Q: What does DFT-PBEsol give for orthorhombic InAg₆Ni₂ (space group Immm)?
A: The average volume per atom is 15.6 Å3/atom.

Task: estimate the CHGNet 0.3.0 (machine-learned potential) result for hexagonal AlPtZr (space group P6̄2m) (-2% uniaxial strain along [1-100]).
Answer: average volume per atom 17.9 Å3/atom

Q: What does mTASK give for Sn3SSe3Te2 (space group P3m1) (P3m1 order with 25% unlike pairs)?
A: The D(E) averaged from about 0.4 eV below to about 0.4 eV above EF is 0.159 states/eV per atom.

Task: estimate the DFT (r2SCAN) result for tetragonal Rh₂IrSc (space group P4/mmm).
Answer: E_f -0.66 eV/atom